Simulation summary

Q: What does ωB97M-V//ωB97X-D3(BJ) give for the gas-phase dissociative electron attachment e⁻ + EtCOMe → CH3CH2C(O)CH2⁻ + H (parent molecule: 2-butanone) (remark: not checked against measurements)?
A: The thermodynamic energy threshold E_thr at 0 K is 2.36 eV.

Q: What does r2SCAN+rVV10 give for the reaction AsH3(g) → AsH2* + H* (dissociative adsorption) at the two atoms of one dimer (bare As and bare As) on clean GaAs(001)-c(4×4)β (the dimer is the middle one of its block, 1.28 nm² cell) (remark: other bonds change too)?
A: The d_As-As (new bond, final state) is 2.54 Å and the formed H-As bond length in the final state (FS) is 1.51 Å.